Simulation summary

(110) surface of body-centered cubic molybdenum with 8.0 hydrogen atoms per square nanometer randomly deposited and then annealed, mean of 2 samples, 112 Å² surface cell by r2SCAN => average Mo-H bonding distance, added atoms to substrate atoms 1.98 Å